With r²SCAN molecular dynamics, we obtain for one impact of a neutral 15 eV Ar atom on (2×1)-reconstructed silicon (100) surface with one hydrogen atom bonded to each dimer atom (incident along the normal, aimed at a point 0.1 Å from the middle of the widest gap between the top atoms, on a line that passes 1.91 Å from Si 1.2 Å below the top and 0.15 Å from Si 2.5 Å below the top, slab at 0 K, depths below the host's highest atom, negative above it) (remark: one trajectory, not a mean) a potential energy gain after 50.3 fs of 9.36 eV, a potential energy gain after 59.1 fs of 9.34 eV, a potential energy gain after 142.7 fs of 12.64 eV, a potential energy gain after 268.1 fs of 10.64 eV, a potential energy gain after 382.5 fs of 8.06 eV and a potential energy gain after 448.5 fs of 6.32 eV.